Simulation summary

Compound; Method; Remark; ETS − EIS, with the adsorbed reactant as initial state [eV]
reaction Hf(CH3)2Cp2* → Hf(CH3)2(Cp)* + (Cp)* on Hf/N-terminated HfN(100); r2SCAN+rVV10//rev-vdW-DF2; "the same calculation in rev-vdW-DF2 missed its lab check; an adsorbed state has a lower form, perhaps behind a barrier; the saddle is mainly another motion than the bond's breaking"; 0.86